Calculated properties

We ran AM05 on monoclinic CaGe2O5 and found that its electron band mass is 0.34 m_0.
We ran HSE on Na6H4ClF [C2/m] and found that its electron band mass is 0.50 m_0.